{"compound": "InGaZnO4 (amorphous, quench rate = 3 K/ps)", "system": "Zn atom (bonded to 4 O; 2.99 Å from the defect) at interstitial H (charge +1; as a hydroxyl; nearest metals Zn at 2.3 Å, Ga at 2.4 Å, In at 2.5 Å, In at 2.8 Å and Zn at 3.0 Å)", "method": "LAK on r²SCAN geometries", "remark": "such values missed their lab check; a learned potential made the glass; includes a lasting rearrangement of the glass", "⁶⁷Zn quadrupole coupling constant (C_Q) [MHz]": 21.9}